Simulation summary

| compound | symmetry | method | remark | result |
|---|---|---|---|---|
| gamma-CuMoO4 | - | r2SCAN meta-GGA | - | C11 233 GPa; C12 71.9 GPa; C13 103 GPa; C22 95.1 GPa; C23 75.6 GPa; C33 186 GPa |
| AuBa3Pt8 | R3m | r2SCAN meta-GGA | - | ε2^inter(0.5 eV) 38; ε2^inter(0.75 eV) 29; ε2^inter(1 eV) 19; ε2^inter(1.25 eV) 19; ε2^inter(1.5 eV) 18; ε2^inter(2 eV) 24 |
| Mg6Pd | Cmcm | r2SCAN meta-GGA | - | G 27.0 GPa; elastic modulus 68.9 GPa; Poisson's coefficient ν 0.27; mass per unit volume 2.89 g/cm3; bulk modulus 51.0 GPa; universal anisotropy index A^U 0.43 |
| ZrPd6Al5 | Cmmm | r2SCAN meta-GGA | - | density of states at the Fermi energy 0.35 per eV per atom |
| CePa3Se8 | R-3m | r2SCAN+rVV10 | - | average QTAIM charge of Ce 1.84 e; average QTAIM charge of Pa 2.14 e; average QTAIM charge of Se -1.03 e |
| Al4Ga3MgSr2 | P-4m2 | r2SCAN meta-GGA | - | volume-normalized absorption cross section of a small nanosphere in water (400–700 nm) 9.9 μm²/μm³; volume-normalized absorption cross section of a small nanosphere in water (700–1350 nm) 4.9 μm²/μm³ |
| BaPr2CuO5 | P4/mbm | HSE06 hybrid DFT | 4f levels left out | computed Eg (direct) 3.79 eV |
| CsHgRhCl6 | P312 | r2SCAN+rVV10 | - | mean Bader basin volume V_Bader of Cs 38.6 Å^3; mean Bader basin volume V_Bader of Hg 20.4 Å^3; mean Bader basin volume V_Bader of Rh 13.1 Å^3; mean Bader basin volume V_Bader of Cl 29.9 Å^3 |
| HfFeAl | Imma | r2SCAN meta-GGA | - | C11 317 GPa; C12 55.6 GPa; C13 55.4 GPa; C22 257 GPa; C23 94.9 GPa; C33 235 GPa |
| ErLi2Se4Sm | P2/m | r2SCAN meta-GGA | - | distance between the nearest lithium and selenium atoms 2.82 Å; distance between the nearest erbium and selenium atoms 2.84 Å; distance between the nearest samarium and selenium atoms 2.90 Å |
| Mg2NiO4 | Imma | r2SCAN+U | - | Pugh's ductility index (B/G) 2.28; P-wave velocity VP 7.91 km s⁻¹; transverse sound velocity 4.16 km s⁻¹; Debye-averaged speed of sound 4.65 km s⁻¹; Debye temperature (ΘD) 642 K; theoretical minimum κL 1.9 W/mK |
| GePPd5 | P4/mmm | r2SCAN meta-GGA | - | per-atom electron population of the occupied Pd(4d) states 9.2; Pd 4d-band center vs. EF (occupied states) -3.61 eV; per-atom electron population of the occupied Ge(4s) states 1.5; Ge 4s-band center vs. EF (occupied states) -9.06 eV; per-atom electron population of the occupied Ge(4p) states 2.6; Ge 4p-band center vs. EF (occupied states) -4.44 eV |